Calculated properties

Compound & Space group & Case & Functional & Remark & Result \\
\hline
amorphous indium gallium tin oxide (In:Ga:Sn = 4:1:1 in atomic ratio) with interstitial hydrogen & - & structure 4, 155 atoms per cell & r2SCAN + transition-state theory & a learned potential made the glass; the activation energy is too high, to judge by measurements on In-Ga-Zn oxides & activation energy for defect diffusion (charge +1, 100–400 °C) 1.31 eV; Arrhenius pre-exponential of the diffusivity as log10(D_0 in cm²/s), q = +1, T = 100–400 °C -1.3 \\
clean hexagonal La₂O₃(0001) slab & - & ordered monolayer of the amine C8H19N (R-NH2 → RNH2*, R = octyl), areal density 2.99 nm⁻², 2-molecule supercell & rev-vdW-DF2 & - & number of gauche torsions along the tails, N_g 0 per cell; average number of bonds anchoring the adsorbate to the surface 1 per molecule; bond length ⟨r(N_mol–La_surf)⟩ 2.74 Å \\
isolated P adatom on W(211) & - & - & transition-state theory on PBEsol & the same calculation in r2SCAN+rVV10 missed its lab check on barriers & surface-diffusion hop rate per path, lowest-barrier direction, 25 °C 370 s⁻¹; surface-diffusion hop rate per path, lowest-barrier direction, 100 °C 42000 s⁻¹; surface-diffusion hop rate per path, lowest-barrier direction, 250 °C 9.3e+06 s⁻¹; surface-diffusion hop rate per path, lowest-barrier direction, 400 °C 1.9e+08 s⁻¹ \\
amorphous gallium zinc oxide with an atomic Ga:Zn ratio of 1:5 & - & O atom (of a hydroxyl; neighbours Zn at 1.97 Å (which has 4 O), Zn at 2.04 Å (4 O), Zn at 2.12 Å (5 O); H at 0.987 Å; 0.99 Å from the defect) at interstitial H (charge +1; as a hydroxyl; nearest metals Zn at 2.4 Å, Zn at 2.4 Å, Zn at 2.5 Å, Zn at 2.5 Å and Zn at 2.7 Å) & LAK with a full core hole on r2SCAN geometries & such values missed their lab check; a learned potential made the glass & oxygen K-edge absorption threshold shift ΔE relative to the same atom in the absence of the defect 1.87 eV; defect-induced shift of the same atom's O K-edge absorption centroid 0.68 eV \\
amorphous mixed oxide of indium, gallium and zinc in the atomic proportions 1:1:4 & - & O atom (neighbours Ga at 1.82 Å (which has 3 O), Zn at 1.93 Å (5 O), Zn at 1.94 Å (4 O); 2.26 Å from the defect) at an O vacancy holding one H (charge 0; as H on metal; the missing O was bonded to 2 Ga and 2 Zn; nearest metals Ga at 1.8 Å, Zn at 1.8 Å, Zn at 2.5 Å, Ga at 2.6 Å and Zn at 3.3 Å) & LAK on r2SCAN geometries & not checked against measurements; a learned potential made the glass; it may ionize in a larger cell; this form is never the stable one in HSE06 & ¹⁷O isotropic hfcc -37.2 MHz; principal ¹⁷O HFCC (smallest in magnitude) -21.8 MHz; intermediate-magnitude principal value of the ¹⁷O hyperfine tensor -22.0 MHz; ¹⁷O HFC tensor principal value of greatest magnitude -67.9 MHz \\
Ti3SiC2 & P63/mmc & Mg migration by the vacancy mechanism, on Si's site, paired with a vacancy of Si & optB86b-vdW on r2SCAN geometries & the same calculation in r2SCAN missed its lab check; diffusion in real samples may be far faster & activation energy of diffusion with equilibrium vacancies, referenced to bulk Si 3.43 eV \\
MgZn₃Se₄ & P4̄3m, No. 215 & Sc_Zn, ordered alloy, chemical potentials referenced to the elemental phases & HSE & a lower state may be missing; a hybrid suits this metal reservoir poorly; not checked against measurements & E_form (E_F at midgap) -1.82 eV; defect charge state q (E_F at midgap) 1 e; formation energy at the VBM for charge state +1 -3.14 eV \\
interstitial Cl in amorphous In-Ga-Zn oxide (In:Ga:Zn = 5:1:3) & - & mean over sites & HSE & a learned potential made the glass; not checked against measurements; a lower hop is often missed; one hop doesn't show how mobile it is & lowest E_m for one Cl hop, q = -1 1.62 eV \\
S solute at the Mo(110)∥BLG coincidence-lattice interface & - & solute density one per 1.12 nm², 16:22 coincidence cell, 6.2° rotation, graphene strained by -0.1% and -2.6% & RPBE+D4 & the same calculation in r2SCAN missed its lab check; an idealized interface, with no sites tried inside the graphene; its dispersion energy is unsure; its electronic state is unsure & solute-induced change in the work of separation per solute atom in the Rice-Wang model, solute on the Mo side after fracture (negative = embrittling) -1.53 eV \\
abstraction reaction GaF₃ + SiCl₃ → GaF₂ + SiCl₃F in the gas phase & - & - & CCSD(T)//ωB97X-D3(BJ) & the same calculation in ωB97M-V missed its lab check on activation energies; its basis overbinds saddles with such heavy atoms, so the barrier is probably too low & ΔH‡(298 K) relative to separated reactants on the doublet surface -17.6 kJ mol⁻¹ \\
hydroxylated wurtzite ZnO(0001) (5.6 bridging OH/nm²) & - & surface Zn atom (bonded to 4 O; 1.3 Å below the adsorbate-free surface's top heavy atom; one of 2 alike) beside intact adsorbed NH3, surface concentration Γ = 0.92 nm⁻² & r2SCAN ΔSCF on r2SCAN+rVV10 geometries & the slab has an unscreened polarization field; a bond of the surface opens & Zn 2p3/2 final-state shift vs. the substrate line 0.20 eV \\
hydroxylated MgO(111), with 13.1 bridging OH per nm² & - & recoil ejection of H from the surface, H knocked outward at 0° to the surface normal, no atom higher, 1 H-O bond to the substrate, 0.91 nm² supercell at 0 K & r²SCAN & - & pre-kick H-O surface-attachment bond length 0.96 Å; Bader charge on the kicked H atom before the kick 0.62 e; mean Bader charge on the bonded O neighbors before the kick -1.47 e \\
α-cristobalite SiO₂(101) with a single-silanol surface concentration of 4.9 × 10¹⁴ cm⁻² & - & reaction O-AlMe2* + MeNH2 → O-AlMe(NHMe)* + CH4 (co-reactant's ligand exchange; following O-H* + AlMe3 → O-AlMe2* + CH4; the grafted Al is bonded to one O and one OH of the surface), 1.63 nm² surface cell & transition-state theory on HSE06-D3(BJ)//r2SCAN+rVV10 with a ωB97M-V cluster correction & r2SCAN+rVV10 missed its lab check on barriers & decadic logarithm of the unimolecular rate constant (s⁻¹) for reaction of the adsorbed complex at 100 °C -1.4; decadic logarithm of the unimolecular rate constant (s⁻¹) for reaction of the adsorbed complex at 200 °C 1.4; decadic logarithm of the unimolecular rate constant (s⁻¹) for reaction of the adsorbed complex at 300 °C 3.2; decadic logarithm of the unimolecular rate constant (s⁻¹) for reaction of the adsorbed complex at 400 °C 4.5 \\
one Se atom on free-standing monolayer h-BN with a single B vacancy whose 3 rim atoms are replaced by O & - & - & RPBE-D3(0) on r2SCAN+rVV10 geometries & barely checked against measurements & energy released on binding the free atom at its most stable site 0.42 eV; energy relative to an adatom on the pristine sheet, at its deepest site -0.01 eV \\
first transition state in the aqueous cleavage of the W-O bond of WO2(OH)-OWO2OH (a cluster model of WO3) by two HF & - & 3 further explicit waters, etchant at 1 mol/L, its parts already together, a path on which the metal first binds the new group; at this point: W-F forms and H transfer & ωB97M-V/SMD//B3LYP-D4 & - & Wiberg bond order between the central W and the leaving O 0.70; net atomic charge of the tungsten centre from intrinsic atomic orbitals 2.09 e; q_IAO(leaving O) -0.80 e; Wiberg bond order (WBO) of the forming tungsten–fluorine bond 0.04 \\
polar orthorhombic hafnia & Pca2₁, No. 29 & Mg_Hf-Mg_Hf pair, charge -1, spin 1/2, about C1 symmetry, nucleus: O with 3 Hf at 2.12 to 2.21 Å and 1 Mg at 2.16 Å, 2.99 Å from the atom with the most spin & PBEsol on HSE06 geometries & this charge is never the stable one; the electron may be partly the host's own & isotropic ¹⁷O hyperfine constant A_iso -4.39 MHz; axial component of the ¹⁷O hyperfine tensor, (A∥ − A_iso)/2 -6.51 MHz; quadrupolar coupling constant χ of oxygen-17 1.22 MHz; local spin population from Voronoi analysis 0.040 electrons \\
bare Ag(111) following oxygen adsorption, 1.2 × 10¹⁴ cm⁻² O added & - & removal of one surface atom as AgO(g), surface unit cell of 0.86 nm² & RPBE//r2SCAN+rVV10 & not checked against measurements; an upper bound & energy cost of removal at the easiest site found, with any ligands abstracted from the surface 3.27 eV \\
amorphous mixed oxide of indium, gallium and zinc in the atomic proportions 10:1:1 & - & O atom (bonded to 3 In and 1 Zn; 2.60 Å from the defect) at interstitial H (charge +1; as a hydroxyl; nearest metals In at 2.7 Å, In at 2.7 Å, In at 2.9 Å, Zn at 3.1 Å and In at 3.1 Å) & r²SCAN & such values missed their lab check; a learned potential made the glass; the sign means little, as η is near 1 & oxygen-17 quadrupolar coupling C_Q -2.04 MHz; electric-field-gradient (EFG) asymmetry η 0.99 \\
boron nitride (BN) & F$\bar{4}$3m, #216 & Zn on the B site, charge 0, spin 1/2, about C3v symmetry, nucleus: Zn with 4 N at 1.80 to 1.86 Å, part of the defect, 1.86 Å from the atom with the most spin & r2SCAN on HSE06 geometries & - & ⁶⁷Zn quadrupolar coupling constant C_Q 49.7 MHz; local spin population from Voronoi analysis 0.089 electrons \\
Al₂O₃ on GaAs(001) (As-term.) & - & As atom (bonded to 1 Al at 2.41 Å, 2 Ga at 2.51 to 2.52 Å and 1 As at 2.51 Å; 2.5 Å from the defect's centre; 1.1 Å into the GaAs from the interface) at an As dangling bond (backed by two Ga) (charge +1; 0.8 Å into the GaAs from the interface) in a stack & r2SCAN ΔSCF on HSE06 geometries & atoms' shifts narrowly missed their lab check; one small model of the interface & As 3d core-level shift relative to the same atom in the defect-free structure 1.41 eV \\
w-aluminum nitride & - & Li_Al-Ga_Al pair, charge -1, spin 1/2, about Cs symmetry, nucleus: N with 2 Al at 1.88 Å, 1 Ga at 1.93 Å and 1 Li at 2.36 Å, with the most spin & PBEsol on HSE06 geometries & - & isotropic hyperfine parameter A_iso of ¹⁴N 15.7 MHz; nitrogen-14 anisotropic hyperfine parameter (A∥ − a)/2 25.7 MHz; ¹⁴N nuclear quadrupole coupling constant 3.41 MHz; local spin population from Voronoi analysis 0.552 electrons \\
Ge dangling bond bonded to two Si atoms and one Ge atom near the interface between SiO₂ and fully relaxed Si₀.₇₅Ge₀.₂₅(001) & - & 0.9 Å into the Si0.75Ge0.25 from interface 1, total charge 0, reaction: Ge• + HF → Ge-F + H & LC-ωPBE & one path at one site in one model; the released atom ends up bonded, not free; not checked against measurements & ΔE_IS vs. DB⁰ + HF(g) -0.02 eV; E_TS relative to neutral DB + HF(g) 1.62 eV \\
outward diffusion of N at the Si-terminated hexagonal MoSi2(10-11) surface & - & the most weakly bound atom of an adsorbed layer of 5.6 N atoms/nm² (4 per cell), with the others left on the surface, from its most stable site up to 2.15 Å deep to that on the surface & BEEF-vdW on rescaled rev-vdW-DF2 geometries & not checked against measurements; the layer reconstructs the surface, and other reconstructions may be lower; metastable, as a structure with another adatom moved lies lower; a whole plane shifted sideways, so it may depend on the slab's size; a lower route may have been missed; the saddle leads to a state with another adatom moved; not the effective barrier, as the route passes a lower minimum that would trap the atom & saddle-point energy relative to the initial site, ZPE not included 0.43 eV \\
orthorhombic (Pca2_1) Hf₀.₅Zr₀.₅O₂(001) ferroelectric capacitor with Mo(110) electrodes at zero bias & - & 8 cation planes thick, ordered alloy, bcc Mo strained to fit the film, abrupt single-domain model, polarization counted from cubic fluorite, with 1/6 O removed for each outermost cation at its top interface, polarized toward the top interface & LDA on r2SCAN+rVV10 geometries & not checked against measurements & n-type Schottky barrier shift at the top interface with respect to the stoichiometric case 0.13 eV \\
transition state of the gas-phase protolysis Rh(EtCp)(chd) + N2H4 → Rh(NH2NH)(chd) + EtCpH & - & singlet path; EtCpH: 1-ethylcyclopentadiene, chd: 1,3-cyclohexadiene & ωB97X-D3(BJ) & - & H···C separation in the nascent bond 1.21 Å; Mayer bond order between the bond-forming H and C atoms 0.68 \\
scandium and vanadium co-doped ZrO₂, antipolar orthorhombic phase (Pbca), at 9.38% and 9.38% of cation sites, respectively & - & zero pressure, one Zr₂₆Sc₃V₃O₆₄ SQS & r2SCAN+rVV10 & - & effective coordination number (ECN) of O 3.3; d_mean(O), bond length 2.105 Å \\
amorphous mixed oxide of indium, gallium and zinc in the atomic proportions 3:1:2 & - & In atom (bonded to 6 O; 2.76 Å from the defect) at interstitial H (charge -1; as H on metal; nearest metals In at 1.8 Å, Zn at 2.0 Å, Ga at 2.7 Å, In at 2.8 Å and Zn at 2.9 Å) & HSE06 on r2SCAN geometries & such values missed their lab check, which had only other elements; a learned potential made the glass; usually not the lowest form at this charge; includes a lasting rearrangement of the glass & ¹¹⁵In nuclear quadrupole coupling constant (C_Q) 290 MHz \\
reaction Al(CH3)3* → Al(CH3)2* + CH3* on Al-terminated RuAl(100) precovered with 3.1 (Cp) per nm² & - & 1.61 nm² surface supercell & harmonic transition-state theory on optB88-vdW//rev-vdW-DF2 & the same calculation in rev-vdW-DF2 missed its lab check on clean surfaces' barriers; the barrier may be far too high, as the path may not begin at the reactant's lowest pose & log10 of the forward rate constant in s⁻¹ at 200 °C -7.9; log10 of the forward rate constant in s⁻¹ at 300 °C -4.8; log10 of the forward rate constant in s⁻¹ at 400 °C -2.6; log10 of the reactive sticking coefficient at 300 °C, neglecting site blocking by the layer -15.4 \\
TiF₄·CH₃C(O)OH adduct preceding gas-phase protolysis to Ti(CH₃C(O)O)F₃ and HF & - & singlet spin state & r2SCAN-D4//ωB97X-D3(BJ) & not checked against measurements & enthalpy relative to the separated reactants at 298 K -72.4 kJ mol⁻¹ \\
bare Re(0001) & - & ordered monolayer of the thiol C18H38S (R-SH → RS* + ½ H2, R = octadecyl), 3.81 molecules per nm², 1 per cell & rev-vdW-DF2 & - & number of gauche torsions along the tails, N_g 0 per cell; average number of bonds anchoring the adsorbate to the surface 3 per molecule; bond length ⟨r(S_mol–Re_surf)⟩ 2.46 Å \\
β-Si₃N₄(0001) (NH₂: 6.0 nm⁻², NH: 6.0 nm⁻²) & - & band of the N-H stretch of NH bonded to two Si (one mode per cell) at the reacting site before the step N-HfCl(NH2)2* + NH3 → N-Hf(NH2)3* + HCl (earlier: HfCl4 binds at N-H and loses Cl as HCl, then NH3 replaces the grafted group's Cl with NH2, releasing HCl (twice)), 1.5 nm² supercell & GGA-PBEsol & - & avg. bond length (stretching bonds) 1.031 Å \\
amorphous Al2O3 with 7.2 OH per nm² & - & C atom (in C12H31MoN4; bonded to 3 H and C; one of 6 alike) of reacted Mo(NtBu)2(NMe2)2 (turned into C12H31MoN4 (with H from the slab, on O)), coverage 0.45 per nm² & HSE06 ΔSCF on r2SCAN+rVV10 geometries & not checked against measurements; one small patch, and a learned potential made the glass; the surface is metastable, as it has a lower form; other products may be lower & core-level C 1s binding-energy shift (relative to C bonded to 3 H and C in gaseous Mo(NtBu)2(NMe2)2) 0.53 eV \\